Calculated properties

r²SCAN run on InGaZnO4 with an amorphous structure, O atom (bonded to 1 In and 2 Zn; 3.68 Å from the defect) at interstitial H (charge -1; as a hydroxyl; nearest metals Zn at 2.2 Å, Ga at 2.2 Å, Ga at 2.6 Å, Zn at 2.8 Å and In at 3.1 Å) (remark: such values missed their lab check; a learned potential made the glass; metals trap two of the electrons, and in HSE06 such forms are almost never as stable as charge +1; includes a lasting rearrangement of the glass) finished: oxygen-17 quadrupolar coupling C_Q = 6.03 MHz, η (EFG) = 0.57